the Ti-Co-Sn compound TiCoSn [P63/mmc, no. 194] was studied in HSE06, where its density of states within about 0.4 eV of the Fermi level equals 0.590 states/eV per atom.